Cs₂LiCrBr₆ [P3̄m1, trigonal], 120-degree spiral spin configuration by HSE06 => net moment 0.00 μB per atom
MgMnCoPt [P4₂/mmc, tetragonal] by HSE06 => net moment 1.40 μB per atom
Y₃MoSe₆ [R3̄, rhombohedral] by SOGGA (remark: doubtful) => net moment 0.24 μB per atom
TaMnNi5Rh [Pmmm] by vdW-DF-C09 => net moment 0.53 μB per atom
Pb₂RuBiO₆ [Fm3̄m, cubic] by AM05 => net moment 0.28 μB per atom
MnCoLiAu₆ [Cm, monoclinic] by PBEsol => net moment 0.66 μB per atom
UCu₂P₂ [P3̄m1, trigonal], (101̄0)-plane biaxial strain: +2.25% by TM => net moment 0.40 μB per atom
Mn3As [P6322] by PBEsol (remark: not the ground state) => net moment 1.44 μB per atom
GdSCl [P4/nmm] by PBEsol => net moment 2.33 μB per atom
ordered Rb₀.₅K₀.₅Co₂Te₂ [C2/m, monoclinic], ferromagnetic by PBEsol => net moment 0.33 μB per atom
RuCoCuAl [P4mm] by rev-vdW-DF2 => net moment 0.37 μB per atom
Na₆CrS₄ [P6₃mc, hexagonal], ferromagnetic by PBEsol => net moment 0.36 μB per atom
Fe4Cu3Pt2 [Imm2] by HSE06 => net moment 1.52 μB per atom
K2NiF4-type Sr₂VO₄, (100)-plane biaxial strain: -1.5% by OFR2 => net moment 0.13 μB per atom
ZrMnO₄ [P2₁/c, monoclinic], P = 1.5 GPa by r2SCAN => net moment 0.00 μB per atom
Ta₂ReS₄Se₂ [P3m1, trigonal] by HSE06+D3(BJ) => net moment 0.22 μB per atom
Sr₂CoZnO₂Se₂ [P3m1, trigonal] by PBEsol+SOC => net moment 0.37 μB per atom
Co6PtPd [P4/mmm], +3.6% uniaxial strain along [110] by r2SCAN+rVV10 => net moment 1.55 μB per atom
MgMnCu₄Al₂ [P4/mmm, tetragonal] by r2SCAN (remark: not the ground state) => net moment 0.00 μB per atom
CrPt₂ [Cmcm, orthorhombic] by SOGGA => net moment 0.84 μB per atom
Mn₂OsSi [F4̄3m, cubic], with the lattice vectors of Mn₂FeSi by PBEsol+SOC => net moment 0.50 μB per atom
Ta3Mn8Cd [P3m1] by PBEsol => net moment 0.06 μB per atom
Fe₅Co₃PtNi [P4mm, tetragonal], -1.5% [110] uniaxial strain, lateral dimensions fixed by PBEsol => net moment 1.93 μB per atom
MnFe3PtNi [Pmm2], at 2.5 GPa by HSE06 => net moment 2.31 μB per atom
SiMnSe₄ [C2/m, monoclinic], with the lattice vectors of TiMnSe₄ by rVV10 => net moment 0.48 μB per atom
CoCu₃ [Cmcm, orthorhombic], FM configuration by r2SCAN (remark: doubtful) => net moment 0.48 μB per atom
VP₂S₆ [R3, rhombohedral] by LDA => net moment 0.11 μB per atom
CrGaB2O6 [R-3], +1.5% uniaxial strain along [0001] by PBEsol => net moment 0.30 μB per atom
Co₆CuAg [Pmm2, orthorhombic], P = 7.5 GPa by HSE06 (remark: doubtful: the cells may be in different spin or electronic states, so their differences needn't come from the stated change) => net moment 1.48 μB per atom
RbAmO2F2 [R-3m] by HSE12s => net moment 0.67 μB per atom
Fe₄PtPdNi₂ [Cmmm, orthorhombic], P = 10 GPa by vdW-DF-cx => net moment 1.57 μB per atom
Fe2Rh3Ge [P-3m1], on the lattice of Fe2Co3Ge by LDA => net moment 0.89 μB per atom